First-principles data

Within vdW-DF2, CoPSe (space group P213) is found to have an E_f of -0.25 eV per atom.
HfTi2In intermetallic (space group P4/mmm, tetragonal) was studied in PET-MAD-S 1.6 (machine-learned potential) (remark: without LO-TO splitting), where its highest optical phonon frequency at Γ equals 258 cm-1.
Within HSE06, CdAlSbSe (space group R3m, rhombohedral) (-3% biaxial strain parallel to (0001)) is found to have a strain perpendicular to the (0001) plane of 1.929 %.
Within GGA-PBEsol, Ru2CoAl4 intermetallic (space group R-3m, rhombohedral) (+2% uniaxial strain parallel to [11-20]) is found to have an electronic density of states near the Fermi level (within about 0.2 eV) of 0.513 states/eV per atom, a strain energy of 3.576 meV atom⁻¹ and a uniaxial stress (+ tensile, − compressive) of 4.119 GPa.